Calculated properties

r2SCAN+rVV10 on rescaled rev-vdW-DF2 geometries predicts that In in place of one Si atom 0.6 Å below the Si-terminated C54-TiSi2(111) surface (axes a < b < c) (remark: the same calculation in rev-vdW-DF2 missed its lab check on pure metals; the clean surface is partly reconstructed) has a formation energy of substitutional In at the Si site relative to InH₃(g) − 3/2 H₂(g) and Si(s) of -1.61 eV and a segregation energy relative to the equivalent site 4.4 Å below the surface (negative if this site is favored) of -1.18 eV.

rev-vdW-DF2 gives Mo in place of one Si atom in the top plane of the Co/Si-terminated CoSi2(110) surface (Mo relaxes off the site) (remark: this method missed its lab check on pure metals) a Mo_Si defect formation energy with chemical potentials from solid Mo and solid Si of 1.40 eV and a segregation energy relative to the equivalent site 3.8 Å below the surface (negative if this site is favored) of 0.66 eV.

rev-vdW-DF2 predicts that F in place of one Rh atom 4.0 Å below the Rh(110) surface (remark: this method missed its lab check on pure metals) has a F-for-Rh substitutional energy with μ(F) = E(HF, gas) − ½E(H₂, gas) and μ(Rh) = E(solid Rh) per atom of 3.60 eV and a segregation energy relative to the equivalent site 5.2 Å below the surface (negative if this site is favored) of 0.03 eV.

rev-vdW-DF2 predicts that Mg substituting for one Si atom at a depth of 0.5 Å in Si-terminated tetragonal WSi₂(112) (remark: this method missed its lab check on pure metals) has a Mg_Si defect formation energy with chemical potentials from solid Mg and solid Si of -0.12 eV and a segregation energy relative to the equivalent site 4.4 Å below the surface (negative if this site is favored) of -1.54 eV.

BEEF-vdW on rescaled rev-vdW-DF2 geometries predicts that O in place of one Si atom 0.4 Å below the Si-terminated ZrSi2(021) surface (axes c < a < b, O relaxes off the site) (remark: the same calculation in rev-vdW-DF2 missed its lab check on pure metals) has an O-for-Si substitutional energy with μ(O) = E(H₂O, gas) − E(H₂, gas) and μ(Si) = E(solid Si) per atom of -0.82 eV and a segregation energy relative to the equivalent site 5.3 Å below the surface (negative if this site is favored) of -2.78 eV.

r2SCAN+rVV10 on rescaled rev-vdW-DF2 geometries gives the (111) face of copper with one tantalum atom incorporated substitutionally in its first atomic layer (remark: the same calculation in rev-vdW-DF2 missed its lab check on pure metals) a Ta_Cu defect formation energy with chemical potentials from solid Ta and solid Cu of 1.69 eV and a segregation energy relative to the equivalent site 4.1 Å below the surface (negative if this site is favored) of 0.33 eV.

BEEF-vdW on rescaled rev-vdW-DF2 geometries predicts that substitutional As at the Ru site 2.2 Å below the Ru/Si-terminated (110) surface of CsCl-type RuSi (remark: the same calculation in rev-vdW-DF2 missed its lab check on pure metals; metastable, as a structure with a displaced host atom lies lower) has a formation energy of substitutional As at the Ru site relative to AsH₃(g) − 3/2 H₂(g) and Ru(s) of 3.01 eV and a segregation energy relative to the equivalent site 4.2 Å below the surface (negative if this site is favored) of -0.69 eV.

RPBE on rescaled rev-vdW-DF2 geometries predicts that substitutional Ga at the Nb site 4.1 Å below the Si-terminated NbSi₂(10-12) surface (remark: the same calculation in rev-vdW-DF2 missed its lab check on pure metals) has a formation energy of substitutional Ga at the Nb site relative to GaH₃(g) − 3/2 H₂(g) and Nb(s) of 2.64 eV.

r2SCAN+rVV10 on rescaled rev-vdW-DF2 geometries gives substitutional N at the Si site 2.5 Å below the Ni/Si-terminated NiSi(111) surface (indexed with b < a < c) (remark: the same calculation in rev-vdW-DF2 missed its lab check on pure metals; metastable, as the impurity lies lower away from the site) a formation energy of substitutional N at the Si site relative to NH₃(g) − 3/2 H₂(g) and Si(s) of 3.91 eV and a segregation energy relative to the equivalent site 4.9 Å below the surface (negative if this site is favored) of -0.13 eV.

r2SCAN+rVV10 on rescaled rev-vdW-DF2 geometries predicts that Ru in place of one Si atom in the top plane of the Co/Si-terminated CoSi(100) surface (remark: the same calculation in rev-vdW-DF2 missed its lab check on pure metals; the slab may have a lower magnetic state; the clean slab may be magnetic) has a Ru_Si defect formation energy with chemical potentials from solid Ru and solid Si of 2.37 eV.

r2SCAN+rVV10 on rescaled rev-vdW-DF2 geometries gives substitutional I on one Al site 5.7 Å below the Al-terminated NiAl(100) surface (remark: the same calculation in rev-vdW-DF2 missed its lab check on pure metals; the clean slab may be magnetic) an I-for-Al substitutional energy with μ(I) = E(HI, gas) − ½E(H₂, gas) and μ(Al) = E(solid Al) per atom of 5.28 eV.

r2SCAN+rVV10 on rescaled rev-vdW-DF2 geometries gives substitutional Zn on the Rh site 3.3 Å below the Si-terminated (011) surface of MnP-type RhSi (indexed with b < a < c) (remark: the same calculation in rev-vdW-DF2 missed its lab check on pure metals) a Zn_Rh defect formation energy with chemical potentials from solid Zn and solid Rh of 1.93 eV.

BEEF-vdW on rescaled rev-vdW-DF2 geometries predicts that Zn in place of one Pd atom 2.3 Å below the Pd(111) surface (remark: the same calculation in rev-vdW-DF2 missed its lab check on pure metals) has a Zn_Pd defect formation energy with chemical potentials from solid Zn and solid Pd of -1.58 eV and a segregation energy relative to the equivalent site 4.5 Å below the surface (negative if this site is favored) of -0.08 eV.

rev-vdW-DF2 gives substitutional As at the Mo site 0.6 Å below the Si-terminated Mo₃Si(110) surface (As moves off-site on relaxation) (remark: this method missed its lab check on pure metals) a formation energy of substitutional As at the Mo site relative to AsH₃(g) − 3/2 H₂(g) and Mo(s) of -0.26 eV and a segregation energy relative to the equivalent site 4.1 Å below the surface (negative if this site is favored) of -1.20 eV.

r2SCAN+rVV10 on rescaled rev-vdW-DF2 geometries gives substitutional Ag at the Ir site 0.6 Å below the Si-terminated IrSi(011) surface (indexed with b < a < c) (remark: the same calculation in rev-vdW-DF2 missed its lab check on pure metals) an Ag_Ir defect formation energy with chemical potentials from solid Ag and solid Ir of 1.11 eV and a segregation energy relative to the equivalent site 3.5 Å below the surface (negative if this site is favored) of -0.39 eV.

r2SCAN+rVV10 on rescaled rev-vdW-DF2 geometries predicts that a single As-for-Al substitution 2.1 Å under the mixed Al–Co termination of CoAl(110) (remark: the same calculation in rev-vdW-DF2 missed its lab check on pure metals; the slab may have a lower magnetic state) has a formation energy of substitutional As at the Al site relative to AsH₃(g) − 3/2 H₂(g) and Al(s) of 0.38 eV and a segregation energy relative to the equivalent site 4.1 Å below the surface (negative if this site is favored) of -0.54 eV.

BEEF-vdW on rescaled rev-vdW-DF2 geometries predicts that the P_Al defect in the topmost plane of the Al-terminated (100) surface of RuAl (remark: the same calculation in rev-vdW-DF2 missed its lab check on pure metals) has a formation energy of substitutional P at the Al site relative to PH₃(g) − 3/2 H₂(g) and Al(s) of -0.22 eV and a segregation energy relative to the equivalent site 5.8 Å below the surface (negative if this site is favored) of -0.03 eV.

BEEF-vdW on rescaled rev-vdW-DF2 geometries gives F substituting for one Si atom at a depth of 0.5 Å in Si-terminated tetragonal MoSi₂(112) (F moves off-site on relaxation) (remark: the same calculation in rev-vdW-DF2 missed its lab check on pure metals; metastable, as a structure with a displaced host atom lies lower) a F-for-Si substitutional energy with μ(F) = E(HF, gas) − ½E(H₂, gas) and μ(Si) = E(solid Si) per atom of -0.15 eV and a segregation energy relative to the equivalent site 4.4 Å below the surface (negative if this site is favored) of -3.70 eV.

rev-vdW-DF2 predicts that the (110) face of tungsten with one gallium atom incorporated substitutionally in its first atomic layer (remark: this method missed its lab check on pure metals) has a formation energy of substitutional Ga at the W site relative to GaH₃(g) − 3/2 H₂(g) and W(s) of -2.47 eV and a segregation energy relative to the equivalent site 4.4 Å below the surface (negative if this site is favored) of -1.73 eV.

RPBE on rescaled rev-vdW-DF2 geometries predicts that substitutional Pt on one Si site 1.9 Å below the Si-terminated TaSi₂(10-12) surface (remark: the same calculation in rev-vdW-DF2 missed its lab check on pure metals) has a Pt_Si defect formation energy with chemical potentials from solid Pt and solid Si of 0.55 eV and a segregation energy relative to the equivalent site 4.2 Å below the surface (negative if this site is favored) of -0.32 eV.

r2SCAN+rVV10 on rescaled rev-vdW-DF2 geometries gives substitutional Sn at the Ir site 4.4 Å below the Al/Ir-terminated IrAl(110) surface (remark: the same calculation in rev-vdW-DF2 missed its lab check on pure metals) a substitutional energy of Sn at the Ir site (reference states: crystalline α-Sn and Ir) of 4.32 eV.

BEEF-vdW on rescaled rev-vdW-DF2 geometries gives W in place of one Cu atom 1.0 Å below the Al-terminated θ-CuAl2(001) surface (remark: the same calculation in rev-vdW-DF2 missed its lab check on pure metals) a W_Cu defect formation energy with chemical potentials from solid W and solid Cu of 1.28 eV and a segregation energy relative to the equivalent site 3.5 Å below the surface (negative if this site is favored) of -0.51 eV.

PBEsol on r2SCAN geometries predicts that amorphous Ta₃₆Si₁₄N₅₀ with one Ta atom replaced by Li (mean value over the sites sampled) (remark: not checked against measurements; a learned potential made the glass; only 1 site gave a value) has an E_f of the substitutional defect relative to bulk Li and bulk Ta of 0.03 eV.

BEEF-vdW on rescaled rev-vdW-DF2 geometries gives the Ge_Sc defect in the topmost plane of the Sc-terminated (010) surface of ScSi (axes c < a < b) (remark: the same calculation in rev-vdW-DF2 missed its lab check on pure metals; run without spin, though it may be magnetic) a Ge_Sc defect formation energy with chemical potentials from solid Ge and solid Sc of 1.95 eV.

BEEF-vdW on rescaled rev-vdW-DF2 geometries predicts that Ta in place of one Mo atom in the top plane of the Mo(100) surface (remark: the same calculation in rev-vdW-DF2 missed its lab check on pure metals) has a Ta_Mo defect formation energy with chemical potentials from solid Ta and solid Mo of -0.27 eV and a segregation energy relative to the equivalent site 4.6 Å below the surface (negative if this site is favored) of 0.07 eV.

r2SCAN+rVV10 on rescaled rev-vdW-DF2 geometries predicts that W_Ti in Ti(0001) (site depth 4.5 Å) (remark: the same calculation in rev-vdW-DF2 missed its lab check on pure metals; magnetic, but relaxed without spin) has a W_Ti defect formation energy with chemical potentials from solid W and solid Ti of 0.77 eV.

BEEF-vdW on rescaled rev-vdW-DF2 geometries predicts that B_Ir in Ir(111) (site depth 2.2 Å) (B moves off-site on relaxation) (remark: the same calculation in rev-vdW-DF2 missed its lab check on pure metals) has a formation energy of substitutional B at the Ir site relative to BH₃(g) − 3/2 H₂(g) and Ir(s) of 0.03 eV and a segregation energy relative to the equivalent site 4.4 Å below the surface (negative if this site is favored) of -0.75 eV.

r2SCAN+rVV10 on rescaled rev-vdW-DF2 geometries predicts that a single S-for-Al substitution 2.5 Å under the mixed Al–Sc termination of Al₃Sc(111) (remark: the same calculation in rev-vdW-DF2 missed its lab check on pure metals) has a S-for-Al substitutional energy with μ(S) = E(H₂S, gas) − E(H₂, gas) and μ(Al) = E(solid Al) per atom of -0.13 eV and a segregation energy relative to the equivalent site 4.9 Å below the surface (negative if this site is favored) of -0.44 eV.

r2SCAN+rVV10 on rescaled rev-vdW-DF2 geometries gives Ga in place of one Al atom 5.3 Å below the Al-terminated Al3Ta(110) surface (remark: the same calculation in rev-vdW-DF2 missed its lab check on pure metals) a formation energy of substitutional Ga at the Al site relative to GaH₃(g) − 3/2 H₂(g) and Al(s) of -1.34 eV.

r²SCAN gives amorphous WN with one W atom replaced by Na (mean value over the sites sampled) (remark: not checked against measurements; a learned potential made the glass) an E_f of the substitutional defect relative to bulk Na and bulk W of 0.21 eV.

BEEF-vdW on rescaled rev-vdW-DF2 geometries gives substitutional Mo on one Si site 1.4 Å below the Si-terminated NiSi₂(111) surface (remark: the same calculation in rev-vdW-DF2 missed its lab check on pure metals) a Mo_Si defect formation energy with chemical potentials from solid Mo and solid Si of 1.28 eV and a segregation energy relative to the equivalent site 4.6 Å below the surface (negative if this site is favored) of 0.69 eV.

r2SCAN+rVV10 on rescaled rev-vdW-DF2 geometries predicts that phosphorus substituted for one titanium atom lying 1.3 Å beneath the aluminum-terminated (110) surface of gamma TiAl (orientation given in four-atom-cell notation) (remark: the same calculation in rev-vdW-DF2 missed its lab check on pure metals; the slab may have a lower magnetic state) has a formation energy of substitutional P at the Ti site relative to PH₃(g) − 3/2 H₂(g) and Ti(s) of -0.46 eV and a segregation energy relative to the equivalent site 4.2 Å below the surface (negative if this site is favored) of -0.18 eV.